Ag, (111) film, about 7 Å thick, with iron in place of the outermost silver; WC; computed band gap 0.0 eV
ordered Cd0.5Hg0.5Se0.5Te0.5(11-20) surface in R3m, #160, 4.5 Å slab; DFT-PBEsol; computed band gap 1.5 eV